Computed values

Task: estimate the DFT-PBE result for orthorhombic BaSrTiZrO6 (Pmmm) (remark: doubtful: it includes the strain energy of another functional's geometry).
Answer: formation energy referenced to the P4/mmm phases of Ba2TiZrO6 and Sr2TiZrO6 2.508 meV per atom